Compound; Space group; System; Functional; Remark; Shortest Na–F separation, defect charge -1 [Å]
cubic CaF2 (calcium fluoride); Fm-3m, no. 225; interstitial sodium atom; HSE06 hybrid DFT; this charge state isn't settled; 2.22